GaGeMn in P4/nmm, substitutional Zr impurity at the Mn site (Zr$_\text{Mn}$), 12.5% Zr doping | PBEsol+DMFT | largest paramagnetic-state d-shell local moment at long times 2.648 Bohr magnetons | largest unscreened (instantaneous) d-shell local moment 3.056 Bohr magnetons
AgBaTe$_3$V (001) in P2$_1$/m, t$_{film}$ = 9.5 Å | PBEsol+DMFT | largest paramagnetic-state d-shell local moment at long times 2.469 Bohr magnetons | largest unscreened (instantaneous) d-shell local moment 2.797 Bohr magnetons
FeMn$_4$Ni$_5$ (100) in C2/m, t$_{film}$ = 11.5 Å | PBEsol+DMFT | largest paramagnetic-state d-shell local moment at long times 3.926 Bohr magnetons | largest unscreened (instantaneous) d-shell local moment 4.004 Bohr magnetons
Tb3Mn3Ga2Si in No. 157, Al substitutional on Ga (Al_Ga), 1/6 substitution | PBEsol+DMFT | largest paramagnetic-state d-shell local moment at long times 2.881 Bohr magnetons | largest unscreened (instantaneous) d-shell local moment 3.221 Bohr magnetons
O$_8$TiV$_3$ in Pm | PBEsol+DMFT | largest paramagnetic-state d-shell local moment at long times 0.960 Bohr magnetons | largest unscreened (instantaneous) d-shell local moment 1.588 Bohr magnetons
Mn$_4$Ni$_5$Pt$_4$ in I4/m | PBEsol+DMFT (remark: not the ground state) | largest paramagnetic-state d-shell local moment at long times 3.728 Bohr magnetons | largest unscreened (instantaneous) d-shell local moment 3.861 Bohr magnetons
Al$_3$Co$_2$PtZr$_3$ (10$\bar{1}$0) in P$\bar{6}$2m, t$_{film}$ = 6.0 Å | PBEsol+DMFT | largest paramagnetic-state d-shell local moment at long times 0.134 Bohr magnetons | largest unscreened (instantaneous) d-shell local moment 1.432 Bohr magnetons | ratio of the quasiparticle effective mass to the band mass 1.081
SbTaTi in I4/mmm | PBEsol+DMFT | largest paramagnetic-state d-shell local moment at long times 0.238 Bohr magnetons | largest unscreened (instantaneous) d-shell local moment 1.691 Bohr magnetons | ratio of the quasiparticle effective mass to the band mass 1.228
NiPS in Pca2$_1$ | PBEsol+DMFT | largest paramagnetic-state d-shell local moment at long times 0.148 Bohr magnetons | largest unscreened (instantaneous) d-shell local moment 1.067 Bohr magnetons
NiPdSn$_4$ in P4/mmm | PBEsol+DMFT | largest paramagnetic-state d-shell local moment at long times 0.058 Bohr magnetons | largest unscreened (instantaneous) d-shell local moment 0.961 Bohr magnetons | ratio of the quasiparticle effective mass to the band mass 1.082
Cr2ZnC in R-3m, (11-20) surface, 4.2 Å film | PBEsol+DMFT | largest paramagnetic-state d-shell local moment at long times 3.502 Bohr magnetons | largest unscreened (instantaneous) d-shell local moment 3.729 Bohr magnetons
MnS$_6$Ta$_2$ in C2/m, nanosheet, 2L | PBEsol+DMFT | largest paramagnetic-state d-shell local moment at long times 1.429 Bohr magnetons | largest unscreened (instantaneous) d-shell local moment 2.148 Bohr magnetons | ratio of the quasiparticle effective mass to the band mass 2.755
Fe3S8 in R-3, neutral S vacancy (3-fold site), 33-atom cell | PBEsol+DMFT | largest paramagnetic-state d-shell local moment at long times 0.493 Bohr magnetons | largest unscreened (instantaneous) d-shell local moment 1.621 Bohr magnetons
W3Al8, (100) film, about 13 Å thick ({320} on the underlying tetragonal axes), with Co for the outermost Al | PBEsol+DMFT | largest paramagnetic-state d-shell local moment at long times 0.734 Bohr magnetons | largest unscreened (instantaneous) d-shell local moment 1.502 Bohr magnetons | ratio of the quasiparticle effective mass to the band mass 1.393
2H beta-gallium(II) selenide, substitutional vanadium impurity at the Ga site, sublattice concentration 1/16 | PBEsol+DMFT | largest paramagnetic-state d-shell local moment at long times 2.212 Bohr magnetons | largest unscreened (instantaneous) d-shell local moment 2.528 Bohr magnetons
GeMn$_2$Ta (110) in Fm$\bar{3}$m, t$_{film}$ = 6.2 Å | PBEsol+DMFT | largest paramagnetic-state d-shell local moment at long times 2.954 Bohr magnetons | largest unscreened (instantaneous) d-shell local moment 3.261 Bohr magnetons
CoRh$_4$ in C2/m | PBEsol+DMFT | largest paramagnetic-state d-shell local moment at long times 1.044 Bohr magnetons | largest unscreened (instantaneous) d-shell local moment 1.769 Bohr magnetons | ratio of the quasiparticle effective mass to the band mass 1.770
MnPd5Si in P4/mmm | PBEsol+DMFT | largest paramagnetic-state d-shell local moment at long times 4.171 Bohr magnetons | largest unscreened (instantaneous) d-shell local moment 4.245 Bohr magnetons
Al$_3$Co$_4$Ti$_2$ in P$\bar{3}$m1, substitutional Si impurity at the Al site (Si$_\text{Al}$) (14-fold site), sublattice concentration 1/12 | PBEsol+DMFT | largest paramagnetic-state d-shell local moment at long times 0.435 Bohr magnetons | largest unscreened (instantaneous) d-shell local moment 1.593 Bohr magnetons
NbW3Al2N6 in R3 | PBEsol+DMFT | largest paramagnetic-state d-shell local moment at long times 0.000 Bohr magnetons | largest unscreened (instantaneous) d-shell local moment 1.553 Bohr magnetons
AsLa$_2$Pd$_4$Sb$_3$ in P$\bar{4}$m2, neutral missing Pd atom (v$_\text{Pd}$) (site 2 of 3), 30-atom supercell | PBEsol+DMFT | largest paramagnetic-state d-shell local moment at long times 0.015 Bohr magnetons | largest unscreened (instantaneous) d-shell local moment 0.744 Bohr magnetons
NbS$_{10}$Sn$_2$V$_2$ in P$\bar{3}$m1 | PBEsol+DMFT | largest paramagnetic-state d-shell local moment at long times 0.927 Bohr magnetons | largest unscreened (instantaneous) d-shell local moment 1.938 Bohr magnetons
NiS$_6$Ta$_3$ in P6$_3$22, neutral Ni antisite on the S site (Ni$_\text{S}$), 40-atom supercell | PBEsol+DMFT | largest paramagnetic-state d-shell local moment at long times 0.619 Bohr magnetons | largest unscreened (instantaneous) d-shell local moment 1.101 Bohr magnetons
B2 RuV in Pm$\bar{3}$m | PBEsol+DMFT | largest paramagnetic-state d-shell local moment at long times 0.419 Bohr magnetons | largest unscreened (instantaneous) d-shell local moment 1.881 Bohr magnetons